Simulation summary

PdSn3P4 in Fmm2; HSE06; theoretical band gap: 0.0 eV
Pt2S3 (platinum sesquisulfide) in R-3m, under 4.5 GPa pressure; rev-vdW-DF2; theoretical band gap: 0.0 eV
ordered In0.6Ga0.4Sb in P4/mmm; r2SCAN; theoretical band gap: 0.0 eV
Ti3VC3N in R3m; HSE06; theoretical band gap: 0.0 eV